Simulation summary

## Sb<sub>3</sub>AsN<sub>12</sub> [R3m, #160]
r2SCAN+rVV10 results
hole effective mass (harmonic mean over directions): 2.665 mₑ

## lanthanum tin bismuth oxide LaSn<sub>2</sub>BiO<sub>6</sub> [R-3, #148], +1% strain applied along the [11-20] axis
optB88-vdW results
hole effective mass (harmonic mean over directions): 1.388 mₑ

## SnCd<sub>5</sub>S<sub>5</sub>Se [Cm, #8], at the lattice parameters of Cd<sub>5</sub>ZnS<sub>5</sub>Se
DFT (LDA) results
hole effective mass (harmonic mean over directions): 1.611 mₑ

## C<sub>4</sub>Cl<sub>3</sub>CoO<sub>4</sub>Si [R3, #146], under an applied pressure of 3 GPa
rVV10 results
remark: doubtful
hole effective mass (harmonic mean over directions): 6.689 mₑ